transition-state theory on rev-vdW-DF2//r²SCAN+rVV10 gives the reaction SiH2Cl* + H* → SiH2* + HCl(g) (elimination from an adsorbed fragment; the group's Cl leaves with the other site's H, and its Si atom bonds to that site) at two neighbouring rebonded atoms at a step's foot (Si-SiH2Cl and Si-H) on otherwise H-terminated Si(001)-(2×1) with rebonded SB steps (4.73 nm² surface cell) (remark: not checked against measurements) a log10 of the rate constant in s⁻¹ at 400 °C of -6.0, a log10 of the rate constant in s⁻¹ at 600 °C of -1.6, a log10 of the rate constant in s⁻¹ at 800 °C of 1.1 and a log10 of the rate constant in s⁻¹ at 1000 °C of 3.0.